Crystal  Symmetry  Method  Remark  E_rel (reference: P-3m1 ordering, 25% unlike pairs) [meV per atom]
Pt2SSe3  P3m1, no. 156  r2SCAN  doubtful: it includes the strain energy of another functional's geometry  -1.403